DFT results

1. 2H-tungsten ditelluride, sheet, 3-layer: optB86b-vdW cleavage energy 0.4 J/m^2